First-principles data

r2SCAN+rVV10 run on a 5-atom Ti cluster on bare Si(100), with buckled dimers (p(2×2)) (remark: this method missed its lab check; reactions weren't searched for, so a lower one may exist) finished: ΔE (surface-bond-breaking vs lowest-energy intact configuration) = -0.64 eV